Simulation summary

Si vacancy near the interface of pseudomorphic Si<sub>0.75</sub>Ge<sub>0.25</sub> on Si(001), 0.7 Å into the Si from interface 1, at a site bonded to 4 Si by TASK (remark: one site in one model; shallow levels aren't counted; a nearby site is lower; a lower state of another sort isn't counted) -> stable charge with the Fermi level at the VBM of Si0.75Ge0.25 0.00 e, stable charge with the Fermi level at the CBM of Si0.75Ge0.25 -2 e
SiO<sub>2</sub> on Si<sub>0.75</sub>Ge<sub>0.25</sub>(110) coherently strained to Si, Si dangling bond (backed by three Si, a centre of the Pb family) near the interface, 1.0 Å into the Si0.75Ge0.25 from interface 1 by TASK (remark: one site in one model; shallow levels aren't counted) -> stable charge with the Fermi level at the VBM of Si0.75Ge0.25 0.00 e, stable charge with the Fermi level at the CBM of Si0.75Ge0.25 -1 e